Computed values

Calculations on rutile TiO2 ((101) film strained 50% of the way to the lattice of WO2, space group P1) with HSE06 on r2SCAN+rVV10 geometries (remark: not checked against measurements; its symmetry isn't settled) yield a calculated electronic band gap of 3.49 eV.
With LDA, we obtain for Ruddlesden-Popper Ba2SnO4 (stress-free, space group I4/mmm, the ideal Ruddlesden-Popper cell's axes a ≤ b) (remark: not checked against measurements) an average bond angle at the anions bridging octahedra of 180.0 degrees.
Calculations on the gas-phase reaction Al(CH3CH(CH2)CH3)Cl2 → AlHCl2 + CH3C(CH2)CH3 with r2SCAN-D4//PBE0-D3(BJ) (remark: the same calculation in ωB97M-V missed its lab check) yield a reaction enthalpy Δ_rH at T = 298 K of 115.3 kJ mol⁻¹.
Calculations on the Sr + Hf system (two neutral atoms in free space) (lowest electronic state found, relative to the separate atoms) with scalar-relativistic LDA (remark: not checked against measurements) yield a pair potential V(r) at r = 0.35 Å of 9258.7 eV, a pair potential V(r) at r = 0.4 Å of 6333.8 eV, a pair potential V(r) at r = 0.45 Å of 4465.3 eV, a pair potential V(r) at r = 0.5 Å of 3189.9 eV, a pair potential V(r) at r = 0.6 Å of 1664.6 eV and a pair potential V(r) at r = 0.7 Å of 937.2 eV.
Calculations on a vacancy on the N sublattice (V_N) in c-boron nitride (charge 0, spin 1/2, about D2d symmetry, nucleus: N with 4 B at 1.56 Å, 2.9 Å from the atom with the most spin, mean of 2 alike) with r2SCAN on HSE06 geometries (remark: in a test radical the isotropic part was over 25% off the all-electron value) yield an isotropic part of the nitrogen-14 hyperfine tensor of 0.13 MHz and a nitrogen-14 anisotropic hyperfine parameter (A∥ − a)/2 of 0.15 MHz.
With ωB97M-V//ωB97X-D3(BJ), we obtain for the gas-phase dissociation Rh(CO)(N2) → Rh(CO) + N2 (remark: not checked against measurements) a bond dissociation energy D_0 of 0.72 eV.
With rev-vdW-DF2, we obtain for CH2C(O)CHC(CH)O(ads) → CH2C(O)CHC(C)O(ads) + H(ads) on the Ru(0001) surface (remark: not checked against measurements) a ΔE of reaction with adsorbates at infinite separation of -0.20 eV.
With rev-vdW-DF2, we obtain for an ordered monolayer of the thiol C6H6S (R-SH → RS* + H*, R = phenyl, H* on a surface anion) on bare anatase TiO2(101) (3.45 molecules per nm², 2 per cell) (remark: this kind of calculation missed its lab check) a monolayer height, measured from the uncoated surface's highest atom to the molecules' highest atom with H omitted of 4.4 Å.
With LAK on r2SCAN geometries, we obtain for an O atom (bonded to 2 In and 1 Zn; to 2 In and 2 Zn without the defect; 2.21 Å from the defect) at an O vacancy (charge +2; the missing O was bonded to 1 In and 3 Zn; nearest metals In at 2.1 Å, Zn at 2.3 Å, Zn at 2.5 Å, Zn at 2.8 Å and Ga at 3.4 Å) in amorphous InGaZnO_x (In/Ga/Zn molar ratio 1/1/2) (remark: such values missed their lab check; a learned potential made the glass; the sign means little, as η is near 1) a ¹⁷O NMR quadrupolar coupling parameter C_Q of -3.38 MHz.
Calculations on the initial uptake of tricarbonyl(trimethylenemethane)ruthenium after the inhibitor (dimethylamino)trimethylsilane (100 Pa; a full layer wherever it stays) on clean ruthenium (0001) versus OH-terminated amorphous InGaZnO4 (6.9 OH/nm²) (precursor at 10 Pa) with transition-state theory on optB88-vdW//r2SCAN+rVV10 (no better than guessing on published processes) (remark: r2SCAN+rVV10 missed its lab check on sticking probabilities; first steps on ideal surfaces, not a film's selectivity; one patch of a glass that a learned potential made; the slab has a lower form; this approach missed its lab check on selectivity; uptake on InGaZnO4 is rough; uptake on Ru(0001) is rough) yield a log10 of the relative uptake rate on Ru(0001) versus InGaZnO4 at 150 °C of 23.2, a log10 of the relative uptake rate on Ru(0001) versus InGaZnO4 at 250 °C of 18.6 and a log10 of the relative uptake rate on Ru(0001) versus InGaZnO4 at 350 °C of 15.5.
With PBEsol (partly with r2SCAN force constants) + T-matrix, we obtain for the H interstitial (H_i) in GaP (gallium phosphide) (charge -1) (remark: not checked against measurements; the defect's scattering is probably a little low; a weak resonance can come from the cell's size) a resonant frequency of phonon–defect scattering of 1.5 THz.
Calculations on wurtzite Al0.83Sc0.17N alloyed with Gd at 2.08% of the cation sites (stress-free, one quasi-random Al39Sc8GdN48 cell) with r2SCAN+rVV10 yield a clamped static relative permittivity perpendicular to the c axis of 8.83 and a low-frequency dielectric constant for E ∥ c, clamped cell of 11.02.
Calculations on an O atom (bonded to 4 In at 2.09 to 2.46 Å) in a-In2O3 (defect-free, quenched sample 2) with r²SCAN (remark: such values missed their lab check; a learned potential made the glass) yield a ¹⁷O NMR quadrupolar coupling parameter C_Q of -3.12 MHz and an asymmetry parameter η of the electric field gradient tensor of 0.86.
With rev-vdW-DF2, we obtain for the reaction CH3CH* + O* → CH2CH* + OH* on Cu(111) a transition-state C–H bond length for the bond being broken of 1.29 Å, a d_TS(H-O), forming bond of 1.38 Å, a ν‡ (magnitude of the imaginary frequency, fixed slab) of 1214 cm-1, a total net Bader charge of the adsorbed species in the TS geometry of -1.05 e and a ΔE_ZPE‡ for the forward reaction of -0.12 eV.
Calculations on an O atom (neighbours Zn at 1.98 Å (which has 4 O), Zn at 2.04 Å (4 O), Zn at 2.15 Å (5 O), In at 2.29 Å (5 O), Zn at 2.29 Å (5 O)) in amorphous In-Zn-O with In:Zn = 1:3 (defect-free, quenched sample 2, 1 eV broadening, energy scale calibrated to ZnO's measured peak) with LAK with a full core hole on r2SCAN geometries (remark: not checked against measurements; a learned potential made the glass) yield a maximum cross-section σ_max of the 1st of 3 O K-edge absorption peaks of 1.10 Mb, an O K-edge absorption cross section at the 2nd of 3 peaks of 0.87 Mb and an O K-edge XANES intensity at the top of peak 3 of 3 (as a cross section) of 0.38 Mb.
With r2SCAN ΔSCF, we obtain for an O atom (neighbours Ga at 1.80 Å (which has 4 O), Ga at 1.91 Å (6 O), Ga at 1.94 Å (6 O)) in amorphous In-Ga-O with In:Ga = 1:5 (defect-free, quenched sample 2) (remark: not checked against measurements; a learned potential made the glass) an O 1s core-level shift (CLS) from the mean O binding energy in the pristine film of -0.36 eV.
With ωB97M-V/SMD//B3LYP-D4, we obtain for the cleavage of the Ge–Si bond by aqueous HF2⁻ in the Ge(SiH3)(OH)2-SiH3 cluster model of SiGe (1 further explicit water, etchant at 1 mol/L, associative path) (remark: this method missed its lab check; no saddle was found, so a constrained structure stands in for it; with so few waters the separated reactants lie too high, so the etchant seems too reactive) a ΔE(TS2, Ge–Si cleavage) relative to separated reactants of 74.6 kJ mol⁻¹.
Calculations on amorphous InGaZnO4 containing an H_i defect (charge -1, as a hydroxyl whose O is bonded to Zn at 1.97 Å, Zn at 2.05 Å, with the next O 2.32 Å from H) with r²SCAN (remark: a learned potential made the glass; this method's wavenumbers just missed their lab check) yield an ω(O-H), harmonic stretch of 3731 cm-1, a r(O–H) of 0.965 Å and a Bader net charge on hydrogen of 0.55 e.
With r²SCAN, we obtain for Ta3Sb (Pm-3n) (r2SCAN structure) a ballistic conductance per unit area across the (001) plane of 0.235 ×10¹⁵ S/m², a ballistic conductance per unit area across the (110) plane of 0.245 ×10¹⁵ S/m² and a ballistic conductance per unit area across the (111) plane of 0.253 ×10¹⁵ S/m².
With r2SCAN on r2SCAN+rVV10 geometries, we obtain for a C atom (in C3H8HfN; bonded to 2 H, N and C) of the adsorbed product of the step O-H* + (O)2Hf(NEtMe)2* → (O)3Hf(NEtMe)* + HNEtMe (earlier: Hf(NEtMe)4 binds at O-H and loses NEtMe as HNEtMe, then the grafted group loses NEtMe as HNEtMe to another O-H) on amorphous SiO2 with a surface OH density of 4.1 nm⁻² (coverage 0.69 per nm²) (remark: one small patch, and a learned potential made the glass; the surface is metastable, as it has a lower form; the product may have lower forms) a ground-state partial charge on C from Bader analysis of 0.45 e, a Bader charge on C in the core-hole state, including the charge of the hole of -0.72 e and an adsorbate's uptake of Bader electrons in response to core ionisation (overstates the charge transfer) of 0.14.
Calculations on the band of the Ge-H stretch of GeH bonded to three Si (one mode per cell) at the reacting site after the step SiH3CH3(g) → SiH2CH3* + H* (at neighbouring atoms of two dimers in one row (bare Ge and bare Ge)) on clean 2×1-reconstructed Si(001) surface (2.4 nm² cell) with r2SCAN+rVV10 (remark: the product may have lower forms) yield a d_avg of the bonds involved in the stretching mode of 1.542 Å and a bond-projected interatomic force constant in Cartesian coordinates of 14.8 eV/Å².
With r²SCAN, we obtain for an O atom (bonded to 4 Zn; 3.06 Å from the defect) at an O vacancy (charge 0; the missing O was bonded to 1 Ga and 3 Zn; nearest metals Zn at 1.5 Å, Zn at 1.6 Å, Zn at 1.9 Å, Ga at 2.6 Å and Zn at 3.1 Å) in amorphous InGaZnO_x (In/Ga/Zn molar ratio 1/3/6) (remark: not checked against measurements; a learned potential made the glass; includes a lasting rearrangement of the glass; with the core hole its sign may differ) an initial-state chemical shift of the O 1s binding energy from its mean in the defect-free film of -0.07 eV and an initial-state chemical shift of the O 1s XPS binding energy from the same atom's defect-free value of -0.18 eV.
Calculations on Mo ad-cluster of 6 atoms on Mo(110) (unreacted with the surface) with PBEsol (remark: the same calculation in r2SCAN+rVV10 missed its lab check) yield an energy of the heaped or upright form less the flat-lying form of 2.00 eV.
With r2SCAN+rVV10, we obtain for monoclinic (P21/c) Hf0.5Zr0.5O2 with Al on 12.5% of the cation sites, Ge on 6.25% of the cation sites and compensating vacancies on 3.12% of the O sites (stress-free, one quasi-random Hf13Zr13Al4Ge2O62 cell) a beta angle of the monoclinic unit cell of 98.8 degrees and a cell volume per cation of 33.78 Å3.
Calculations on the Ar interstitial (Ar_i) in 4H-silicon carbide with HSE06 (remark: the carriers may be the host's own; a lower state may be missing; a charge may not be stable; this method missed its lab check on levels) yield a ZPL (h⁺ capture at q = 0) of 1.57 eV, a Franck–Condon relaxation energy on hole trapping by the 0 charge state of 0.64 eV, an average phonon energy for hole capture in charge state 0 of 87 meV, a lower bound to the Huang-Rhys S factor for hole capture at a centre in charge state 0 of 7.4, a classical activation barrier to radiationless hole capture at a centre of charge 0 of 0.34 eV and a peak photon energy emitted if hole capture by the 0 charge state is radiative of 0.93 eV.
With ωB97M-V//ωB97X-D3(BJ), we obtain for the gas-phase dissociative ionization e⁻ + MoO(acac)2 → Mo(acac)2⁺ + O + 2 e⁻ (acac: acetylacetonato) (remark: not checked against measurements) a 0 K thermochemical limit for the reaction of 12.02 eV.
With HSE06, we obtain for interstitial O atom in the vicinity of the SiO2/Si3N4 interface (1.9 Å into the amorphous SiO2 from interface 1, bonded to 2 Si at charge +2, bonded to 2 Si at charge -2) (remark: one site in one model) a total spin magnetic moment (q = -1) of 1 μB, a shortest bond length of the O atom, to Si, charge state -1 of 1.661 Å, a net atomic charge on the O atom from IAO population analysis, charge state -1 of -0.55 e and a Hirshfeld spin on the main spin-bearing atom, O, q = -1 of 0.83 μB.
With PBEsol on r2SCAN geometries, we obtain for interstitial O (2.3 Å into the electrode from the electrode's outer plane; nearest its centre are O at 0.0 Å, Ti at 2.1 Å and Ti at 2.2 Å) in a stack of TiN(001)/a-HfO2/TiN(001) stack with 5.2 extra O atoms per nm² (remark: atoms' shifts narrowly missed their lab check; one small model of the interface; the stack has a lower, rebuilt form; includes a wider rearrangement of the stack) a defect-induced Ti 2p BE shift in the initial-state approximation (one atom, 2.1 Å from the defect center) of 0.07 eV, an initial-state Ti 2p BE shift due to the defect for the atom with the lower of 2 distinct values 2.2 Å from its center of 0.00 eV, a defect-induced initial-state Ti 2p binding-energy shift averaged over 3 atoms 2.2 Å from the defect center (higher-valued of 2 site types at that distance) of 0.13 eV, a defect-induced N 1s BE shift in the initial-state approximation (one atom, 2.7 Å from the defect center) of 0.60 eV, a defect-induced Ti 2p BE shift in the initial-state approximation (one atom, 2.8 Å from the defect center) of -0.39 eV and an initial-state N 1s BE shift due to the defect for the atom with the lower of 2 distinct values 2.9 Å from its center of -0.07 eV.
Calculations on gaseous Cu(OMe) (name: methoxocopper) with ωB97X-D3(BJ) yield a zero-point vibrational energy of 1.107 eV, a lowest harmonic vibrational frequency of 122 cm-1 and a highest harmonic vibrational frequency of 3032 cm-1.
With r2SCAN-D4//ωB97X-D3(BJ), we obtain for gaseous SiH2(OSiH3) (name: dihydrido(siloxo)silicon) (remark: not checked against measurements) a vertical ionisation energy (VIE) of 8.37 eV, an adiabatic ionization energy (AIE) of 7.26 eV, a vertical electron affinity EA_v of 0.60 eV, an EA (adiabatic) of 1.35 eV and a VDE of the anion of 2.11 eV.
With r2SCAN+rVV10//rev-vdW-DF2, we obtain for the reaction Rh(cyclo[C(CHCH3)CHCHCHCH])(cod)* → Rh(cod)* + cyclo[C(CHCH3)CHCHCHCH]* on Rh(111) (cod: 1,5-cyclooctadiene) (remark: this method puts whole depositions too far uphill; the slab's lower magnetic state isn't used) a ΔE of reaction with adsorbates at infinite separation of -0.78 eV.
With r2SCAN+rVV10, we obtain for a 6-atom Ag cluster on monolayer WS2 (lowest heaped or upright form) a minimum Ag–Ag distance within the cluster of 2.69 Å, a closest contact with a surface S atom of 2.60 Å, an overall charge state of the cluster from Bader charge analysis of 0.42 e, a cluster-projected net spin moment, Hirshfeld scheme of 0.0 μB and a cluster adhesion energy referenced to the unrelaxed gas-phase cluster in its supported shape (positive means bound) of 2.25 eV.